Simulation summary

According to PBEsol, Ag2Mg2CO (R3m) ((0001)-plane biaxial strain: +1.6%) has a density of states within about 0.2 eV of the Fermi energy of 0.335 states/eV per atom, an E_strain of 2.817 meV atom⁻¹ and a mean in-plane stress σ_∥ (positive = tensile) of 1.809 GPa. According to MACE-MPA-0 (machine-learned potential), Ba3TaTi2O9 (P4/mmm) (uniaxial [110] strain of -1.5%) has an E_strain of 2.346 meV atom⁻¹ and a σ (uniaxial, tension positive) of -3.695 GPa. According to HSEsol, 3C-gallium(III) phosphide has a calculated smallest direct gap of 2.757 eV. In experiments on it, the smallest direct gap is 2.76 eV (E0 transition). According to PBEsol, a 2D form of MoNbS4 has an electron work function of 6.0 eV. According to PBE, RuCo2PdSi8 (P4/mmm) (at 2 GPa) has a dilatation ΔV/V of -1.263 %. At the PET-OMat-S (machine-learned potential) level, Mn5Co3N2 (Pmm2) shows a formation enthalpy of -0.1 eV per atom. At the PBE level, SrMgOS (R3m) (at 4 GPa) shows a harmonic mean of the directional hole effective masses of 0.635 m₀. According to PET-OMAD-S+D3(BJ) (machine-learned potential), Mo4SSe5Te2 (Pm) (-2.25% uniaxial strain along [010]) has a volume of 19 Å3/atom. At the HSE06 level, Ag2HgSnSe4 (I-42m) shows a calculated energy gap of 0.3 eV. According to PBE, ordered GeS0.5Se0.5 (P21/m) (uniaxial [100] strain of -1.6%) has a conduction-band effective mass of 0.24 m₀. At the PBEsol level, Gd2AuSn4 (P-4m2) (uniaxial [100] strain of +1.2%) shows a volume of 26 Å3/atom. According to MACE-MPA-0 (machine-learned potential), ZrNbWC3 (P3m1) has a lowest ω_opt(Γ) (< 0 if imaginary) of 62.28 cm^-1. According to B3LYP, 2H-tin(IV) sulfide ((0001)-plane biaxial strain: +0.8%) has a calculated energy gap of 2.3 eV. When SnS2 (P-3m1) is measured, the band gap is 2.2 eV (n-type). According to WC, TiMoCN (R3m) has a density of states within about 0.2 eV of the Fermi energy of 0.396 states/eV per atom and a mean Fermi velocity ⟨v_F⟩ of 5.173 10⁵ m/s. At the PBEsol level, In2AlSb3 (P-3m1) shows a formation enthalpy of 0.0 eV per atom. According to PBEsol, Ta3BiN4O4 (Cm) (remark: doubtful) has a harmonic mean of the directional hole effective masses of 1.299 m₀.